Q: What does DFT-r2SCAN give for an N dangling bond (backed by two Si) with S in place of the N near the interface of SiO2 on Si3N4 (distance from interface 2 into the amorphous Si<sub>3</sub>N<sub>4</sub>: 6.0 Å) (remark: one site in one model; one charge is only metastable; the glass itself may hold the carrier; the same calculation in HSE06 missed its lab check)?
A: The Fermi level above the amorphous Si<sub>3</sub>N<sub>4</sub> VBM at which charge states +2 and +1 have equal formation energy is -0.71 eV and the Fermi level above the amorphous Si<sub>3</sub>N<sub>4</sub> VBM at which charge states +1 and 0 have equal formation energy is -0.29 eV.